Calculations on a pair made of substitutional Ge and substitutional Zn (GeSi–ZnSi) in diamond cubic Si (charge 0, spin 1, about Cs symmetry, nucleus: Si with 4 Si at 2.36 to 2.37 Å, 7.73 Å from the atom with the most spin, mean of 2 alike) with DFT-HSE06 (remark: the ground state is unsure; the isotropic part lacks core polarization) yield a ²⁹Si HFC Axx (principal value of smallest magnitude) of -3.54 MHz, a middle principal silicon-29 HFC value by magnitude of -3.69 MHz and a ²⁹Si HF tensor principal value Aii (largest in magnitude) of -10.8 MHz.